Simulation summary

Ba4SbTe2I (space group I4/mmm, No. 139)
functional: r²SCAN
formation energy: -1.92 eV per atom

Pb2CdMgO4 (space group Pmm2, No. 25)
functional: HSE06+D3
remark: doubtful: it relaxed to a cell whose proportions differ from the given one's by over 8%
calculated smallest direct gap: 2.375 eV
median energy of the optical transitions: 6.604 eV